Computed values

Formula  Space group  Theory  Remark  Enthalpy of mixing ΔH$_{mix}$ from the P$\bar{3}$m1 end members MgCl$_2$ and CdCl$_2$ [meV/atom]
trigonal Mg$_2$CdCl$_6$  #162  DFT (LDA)  doubtful: it includes the strain energy of another functional's geometry  6.012